First-principles data

Within DFT (PBEsol), an Al atom occupying a Si lattice site (next to 3 Ge and 1 Si) in Sn4GeSi3 in R3m (under +1% of biaxial strain in the (0001) plane, 1 in 12) is found to have a lattice constant a of 4.266 Å, a lattice constant c of 42.29 Å, a mean distance from the doped site to its 4 nearest neighbours of 2.527 Å and a change in volume per atom of 0.573 %.
Within r2SCAN+D3(BJ), a 2D slab of MoWS4 in Cm (1 layer) is found to have an ionization energy of 6.02 eV.